With LAK on r²SCAN geometries, we obtain for an O atom (bonded to 3 In and 1 Ga; 2.86 Å from the defect) at interstitial H (charge +1; as a hydroxyl; nearest metals In at 2.6 Å, In at 2.6 Å, In at 2.8 Å, Ga at 3.3 Å and In at 3.3 Å) in glassy InGaZnO₄ (remark: such values missed their lab check; a learned potential made the glass) an electric quadrupole coupling constant C_Q of the O-17 nucleus of 4.43 MHz.